{"formula": "dried amorphous SiO2 substrate with exposed, strained silicon sites and 1.4 × 10¹⁴ free OH groups per cm²", "case": "C atom (in C4H10N; bonded to 2 H, N and C; one of 2 alike) of reacted SiH2(NEt2)2 (split into C4H12NSi (on O) and C4H10N (on Si)), at a coverage of 0.69/nm²", "xc": "HSE06 ΔSCF on r2SCAN+rVV10 geometries", "remark": "not checked against measurements; one small patch, and a learned potential made the glass; the surface is metastable, as it has a lower form; other products may be lower", "C 1s binding energy shift relative to the C bonded to 2 H, N and C in SiH2(NEt2)2 vapor [eV]": 0.06}